Computed values

According to r2SCAN+rVV10, the reaction Al* + 3 F* + 2 SiBr4(g) → Al vacancy + AlFBr2(g) + 2 SiFBr3(g) at a top Al atom (originally bonded to 5 F) on (11-20)-oriented α-AlF3 (surface unit cell of 1.39 nm²) (remark: this method missed its lab check on which materials etch) has a net reaction energy per atom removed of 3.62 eV.
At the r2SCAN level, the (N(O)–V(O)) defect complex in monoclinic HfO2 [No. 14] (O sites with 3 Hf ligands, mean bond length 2.08 Å, and 3 Hf ligands, mean bond length 2.08 Å, net spin moment 0 μB when the charge is +3 and 1 μB when it is +2, metastable geometry at charge +2) (remark: one charge is never the lowest (negative U); the host also self-traps holes; such values missed their lab check) shows an emission FWHM at 0 K for hole capture in charge state +2 of 0.49 eV.